Calculated properties

Compound, Case, Theory, Remark, Result
V_O–2F complex near the a-SiO2/a-InGaZnO4 interface in model 2, 0.4 Å into the a-SiO2 from interface 1, r2SCAN, one site in one model; includes a wider rearrangement of the stack; not checked against measurements, "energy required to remove 2 F as free atoms, with the charge staying at 0 9.91 eV; binding energy of 2 F relative to free atoms (positive = bound), with the Fermi level at the valence band maximum of amorphous InGaZnO4 8.43 eV; total detachment energy of 2 F to free atoms, Fermi level at midgap of amorphous InGaZnO4 9.91 eV; E_bind(2 F) referenced to free atoms, positive for binding, at E_F = E_C of a-InGaZnO4 9.91 eV"
O vacancy plus 2 extra F atoms near the interface between (001)-oriented bixbyite In2O3 and an amorphous Al2O3 overlayer, "4.7 Å deep in bixbyite-phase In2O3, relative to interface 1", HISS, one site in one model; not checked against measurements, "energy required to remove 2 F as free atoms, with the charge staying at 0 9.85 eV; binding energy (positive if bound) relative to 2 free F atoms (Fermi level at the VBM of bixbyite In2O3) 3.16 eV; binding energy (positive if bound) relative to 2 free F atoms (Fermi level at mid-gap of bixbyite In2O3) 6.71 eV; binding energy (positive if bound) relative to 2 free F atoms (Fermi level at the CBM of bixbyite In2O3) 9.85 eV"